PdLaSb (F-43m); AM05; hole effective mass (harmonic mean over directions) 0.182 mₑ; Hill-averaged shear modulus GH 37.22 GPa; E_VRH 97.59 GPa; stiffness matrix element C11 151.2 GPa; stiffness matrix element C12 53.42 GPa